Calculated properties

Y<sub>3</sub>Zn<sub>9</sub>Si<sub>2</sub> (Immm, No. 71); r2SCAN meta-GGA; ⟨q<sub>Bader</sub>⟩(Y): 1.63 e; ⟨q<sub>Bader</sub>⟩(Zn): -0.37 e; ⟨q<sub>Bader</sub>⟩(Si): -0.77 e
Ra4LuIr3O12 (R-3m); r2SCAN meta-GGA; mean atoms-in-molecules (AIM) basin volume for Ra: 25.3 Å³; mean atoms-in-molecules (AIM) basin volume for Lu: 11.4 Å³; mean atoms-in-molecules (AIM) basin volume for Ir: 11.5 Å³; mean atoms-in-molecules (AIM) basin volume for O: 12.7 Å³
ZrIrIn (Pnma, No. 62); r2SCAN meta-GGA; Fermi-level density of states g(E<sub>F</sub>) in the presence of SOC: 0.48 per eV per atom
BaRhGa3 (Imma); r2SCAN meta-GGA; L*: 79; CIE 1976 a* coordinate: -1; b* (CIELAB color): 1; CIELAB chroma: 1